compound; symmetry; method; formation energy referenced to the Pnma phases of CaF2 and CaH2 [meV/atom]
Ca4H3F5; Pm; DFT-r2SCAN; 20.64